Calculated properties

HISS+SOC predicts that Al2S2Se (Cc) has an average volume per atom of 23.1 Å³ per atom.
HSE12 predicts that Cu3Zn (P4/mmm) has an average volume per atom of 12.5 Å³ per atom.
r2SCAN+SOC predicts that Sn2Pb3SeTe4 (I4mm) has an average volume per atom of 33.2 Å³ per atom.
LDA gives TaPtS3Se (P3m1) an average volume per atom of 18.6 Å³ per atom.
PET-OMat-S (machine-learned potential) gives CaBa4Te5 (I4/mmm) (+0.8% equibiaxial strain in (110)) an average volume per atom of 43.0 Å³ per atom.
PET-OMat-S (machine-learned potential) gives Mo3Nb2Hf (Cmmm) an average volume per atom of 17.4 Å³ per atom.
PBEsol predicts that CdMgSeTe (R3m) (P = 1 GPa) has an average volume per atom of 29.6 Å³ per atom.
HSE06 predicts that NbTaP2O10 (Amm2) has an average volume per atom of 13.4 Å³ per atom.